First-principles data

## Bi2Ba5O2 (P4/mmm)
HSEsol results
theoretical Eg^dir: 0.61 eV
volumetric mass density: 6.33 g/cm3
energy above the lowest-energy combination of other phases: 38 meV per atom

## Pb2CuZr6(10-10) surface (P-62m)
r2SCAN results
work function φ: 3.89 eV

## PaRbO3(110) surface (Pm-3m)
r2SCAN results
surface energy: 1.04 J/m2

## In3PTe3 (R3m)
HSE06 results
theoretical Eg^dir: 1.62 eV

## Zn5Rb2As4 (Cmcm)
r2SCAN+rVV10 results
shear modulus G: 34 GPa
Young's modulus of elasticity: 83 GPa

## Dy2MgSi2 (P4/mbm)
linear response in r2SCAN results
electron-phonon coupling constant: 0.22

## OsCo (Pmma), double counting: fixed, bands: pbesol, kelvin: 600
PBEsol+DMFT at 600 K with a fixed double counting results
remark: with mostly assumed scattering
DMFT power factor in the paramagnetic state at 600 K: 0.1 μW/(cm K²)
electronic thermal conductivity κe in the paramagnetic state at 600 K from DMFT: 53.9 W m⁻¹ K⁻¹

## A15 PtMo3 (Pm-3n)
r2SCAN results
net magnetization: 0.00 Bohr magnetons per atom

## AgZr2Mg (P4mm)
r2SCAN, with independent particles results
film k at 193 nm: 1.83
film refractive index at 193 nm: 1.22
thickness for OD 3 at 193 nm: 61 nm

## chalcopyrite lithium selenoindate
r2SCAN+rVV10 results
E_f: -1.03 eV atom⁻¹

## defect chalcopyrite CdAl2S4 (I-4)
AMSET (on r2SCAN's bands) results
electron mobility in the photodiode: 95.2 cm2/V·s
photodiode hole mobility μh: 2.6 cm2/V·s

## CoAgPO4 (P-1)
r2SCAN+U with the gap of HSE06, with independent particles results
film k at 193 nm: 0.34
film refractive index at 193 nm: 2.19

## PtSc4Ge3 (Pmm2)
r2SCAN, for the best-conducting or the mean polarisation results
remark: above a zero of ε1 at 0.64 eV that is too damped to count
lowest plasmon energy (best-conducting or mean polarization): 15.43 eV

## chalcopyrite silver gallium ditelluride
r2SCAN results
high-frequency dielectric constant ε∞ (r2SCAN): 9.92
experiment: electronic permittivity 11.86 (chalcopyrite, in the basal plane)

## Y4O4S3 (Amm2)
r2SCAN with independent particles and HSE06's gap, at long wavelengths results
independent-particle birefringence Δn in the long-wavelength limit: 0.466
index of refraction n(λ → ∞) at the independent-particle level: 2.29

## Li2Ti4O9 (P-3c1)
r2SCAN results
BTE-calculated LTC along the a axis at room temperature using r2SCAN: 3.85 W m⁻¹ K⁻¹
BTE-calculated b-direction phonon thermal conductivity κph at room temperature in r2SCAN: 3.85 W m⁻¹ K⁻¹
κph ∥ c (300 K, BTE, r2SCAN): 4.27 W m⁻¹ K⁻¹
κ-weighted median phonon MFP (r2SCAN, BTE, 300 K): 22.1 nm
r2SCAN-BTE orientationally averaged lattice thermal conductivity at room temperature in the isotopically pure limit: 4.03 W m⁻¹ K⁻¹
τ_4ph⁻¹/τ_tot⁻¹ for heat-carrying modes (r2SCAN-BTE, T = 300 K): 8.0 %

## Ir2CrTiB2 (P-62m)
Meep, on r2SCAN results
wire-grid extinction ratio (ER) at λ = 365 nm: 39.9 dB
transmission of the wire grid at 365 nm: 64 %

## Al4CoSr (Pmma)
r2SCAN results
volume: 18.8 Å^3/atom

## CsBi5S8 (C2/m), wavelength: 450, thickness: 1500, diameter: 30, bias: 3, gap: HSE06, bands: hse06
a photodiode's simulation (drift-diffusion, with HSE06's gap and carriers and r2SCAN+rVV10's spectrum) results
PD bandwidth: 2.42 GHz
quantum efficiency under 450 nm illumination: 100 %
bandwidth-efficiency product (BEP): 2.42 GHz
photocurrent density at saturation: 567.1 A/cm²

## Nd2Mn3FeSi4 (P-4m2)
r2SCAN+DMFT at 600 K with a fixed double counting results
relative change in resistivity for a tenfold reduction in the assumed scattering rate: 2 %
DMFT power factor in the paramagnetic state at 600 K: 0.0 μW/(cm K²)
electron thermal conductivity at 600 K from dynamical mean-field theory: 6.36 W m⁻¹ K⁻¹

## Pt6ZrHf (P4/mmm)
r2SCAN results
volume: 16.2 Å^3/atom

## SnZnSr (P63/mmc)
r2SCAN results
volumetric mass density: 5.33 g/cm3
energy above the lowest-energy combination of other phases: -47 meV per atom
cohesive energy per atom: 2.80 eV atom⁻¹
DOS(EF): 0.13 per eV per atom

## Bi2Mn2Ba2O(0001) surface (P63/mmc)
r2SCAN results
surface energy: 0.74 J/m2

## Pd5Hf (Cmmm)
r2SCAN results
shear modulus G: 74 GPa
Young's modulus of elasticity: 195 GPa

## CdNaSbS3 (C2/c)
r2SCAN results
highest principal lattice thermal conductivity (LTC) at room temperature from an r2SCAN phonon BTE calculation: 1.15 W m⁻¹ K⁻¹

## YZr (Pbcm)
r2SCAN results
maximum local magnetic moment: 0.12 Bohr magnetons
μ_0M_s: 0.04 T
absolute value of the spin polarization at EF: 9 %
min(E_non-FM) − EFM: 8 meV per magnetic atom

## rock-salt strontium polonide
phonons at Γ and the response to a field (r2SCAN) results
AMSET input static dielectric constant ε0: 11.3
effective PO phonon energy ħω_PO: 17 meV

## Ti2Nb3Mo4 (P-3m1)
r2SCAN results
compression modulus: 193 GPa

## burnt lime
r2SCAN results
fraction of the positive contribution to thermal expansion canceled by modes with negative Grüneisen parameters at room temperature (r2SCAN): 0.00 %
fully quasi-harmonic mean linear thermal expansivity at room temperature computed with r2SCAN: 12.2 ×10⁻⁶ K⁻¹
experiment: linear thermal expansion coefficient 13 10⁻⁶/K (mean value up to 1200 C)

## TiGeTe4 (Cmc21)
HSE06 results
theoretical Eg^dir: 0.75 eV

## BiSr2RbO5(101) surface (Immm)
r2SCAN+rVV10 results
surface energy: 0.89 J/m2

## YHg3 (P63/mmc)
r2SCAN results
E_f: -0.42 eV atom⁻¹